Computed values

Calculations on the reaction HfCp(NMe2)3 → C11H22HfN3* + H* (by C-H scission, on the surface's metal atoms; HfCp(NMe2)3 = (cyclopentadienyl)tris(dimethylamido)hafnium) on Mo(110)-(2×1)-O (0.5 ML, threefold hollow sites) (surface cell area 1.12 nm², p = 10 Pa) with transition-state theory on rev-vdW-DF2//r2SCAN+rVV10 (remark: this method missed its lab check on sticking probabilities; a lower path may exist; assumes that the H is carried off; crowded by its periodic images; other bonds change too; with estimated vibrations) yield a log10 of the site-normalised net rate (s⁻¹) at 150 °C, parallel reactions not considered of 4.1, a log10 of the site-normalised net rate (s⁻¹) at 250 °C, parallel reactions not considered of 3.4, a log10 of the site-normalised net rate (s⁻¹) at 350 °C, parallel reactions not considered of 2.2 and a log10 of the site-normalised net rate (s⁻¹) at 450 °C, parallel reactions not considered of 1.4.